When GeNa2O3 (Cmc21, #36) is calculated with the study of doping limits (r2SCAN+rVV10, against HSE06's band edges), the n-type pinning energy below the CBM is -0.43 eV and the p-type doping limit above the VBM is 0.80 eV. When GeSc2Te4 (C2/m, #12) is calculated with the study of doping limits (r2SCAN+rVV10, against HSE06's band edges), the n-type pinning energy below the CBM is 0.61 eV and the p-type doping limit above the VBM is 0.38 eV. We ran the study of doping limits (r2SCAN, against HSE06's band edges) on ordered Cd0.5Zn0.5Se (I-42d, #122) and found that its n-type pinning energy below the CBM is -0.606 eV and its p-type doping limit above the VBM is -0.29 eV. When SmZnPO (R-3m) is calculated with the study of doping limits (r2SCAN+rVV10, against HSE06's band edges), the n-type pinning energy below the CBM is 0.51 eV, the p-type doping limit above the VBM is -0.70 eV and the lesser of the p-type doping limit above E_V and the n-type doping limit below E_C is -0.70 eV. When chalcopyrite MgP2Si is calculated with the study of doping limits (r2SCAN, against HSE06's band edges), the n-type pinning energy below the CBM is -0.44 eV, the p-type doping limit above the VBM is 0.29 eV and the lesser of the p-type doping limit above E_V and the n-type doping limit below E_C is -0.44 eV. When AlN (F-43m, #216) is calculated with the study of doping limits (r2SCAN, against HSE06's band edges), the n-type pinning energy below the CBM is -1.59 eV and the p-type doping limit above the VBM is 0.44 eV. We ran the study of doping limits (r2SCAN+rVV10, against HSE06's band edges) on Ba4Bi4Ti (P-43n, #218) and found that its n-type pinning energy below the CBM is 0.14 eV and its p-type doping limit above the VBM is 0.24 eV. We ran the study of doping limits (r2SCAN, against HSE06's band edges) on AgAlMg2Te4 (I-42m, #121) and found that its n-type pinning energy below the CBM is 0.926 eV and its p-type doping limit above the VBM is 0.53 eV. We ran the study of doping limits (r2SCAN, against HSE06's band edges) on calcite-type CO3Zn and found that its n-type pinning energy below the CBM is 1.73 eV and its p-type doping limit above the VBM is 0.73 eV. When ordered AgIn0.5Ga0.5Te2 (I-4, #82) is calculated with the study of doping limits (r2SCAN+rVV10, against HSE06's band edges), the n-type pinning energy below the CBM is 0.39 eV, the p-type doping limit above the VBM is -0.14 eV and the lesser of the p-type doping limit above E_V and the n-type doping limit below E_C is -0.14 eV. When Ga3SiCN3 (Pm) is calculated with the study of doping limits (r2SCAN, against HSE06's band edges), the n-type pinning energy below the CBM is 0.93 eV and the p-type doping limit above the VBM is 2.16 eV. We ran the study of doping limits (r2SCAN, against HSE06's band edges) on Ba7Mo4O19 (C2/m) and found that its n-type pinning energy below the CBM is -0.23 eV.